Simulation summary

| Formula | Space group | Method | Result |
|---|---|---|---|
| La6As2PS3 | C2/m | r²SCAN+rVV10 | mean Bader basin volume (La) 22.7 Å³; mean Bader basin volume (As) 33.8 Å³; mean Bader basin volume (P) 32.1 Å³; mean Bader basin volume (S) 29.6 Å³ |
| Li3AsSe4 | Pmn2_1 | DFT-r2SCAN | mean Bader basin volume (Li) 3.9 Å³; mean Bader basin volume (As) 17.9 Å³; mean Bader basin volume (Se) 40.8 Å³ |